We ran r²SCAN on a Pb-on-Zr substitution in ZrSiO4 (space group I4_1/amd) and found that its nearest-neighbour Pb–O distance, charge state 0 is 2.16 Å and its displacement of Pb from the lattice site in charge state 0 is 0.00 Å.